Formula & Symmetry & Functional & Remark & ΔE$_{f}$ [eV per atom] \\
\hline
SrYMg4Co2 & Amm2 & HSE06 & doubtful: a missing or small moment may come from starting with too little spin, or none & 0.3 \\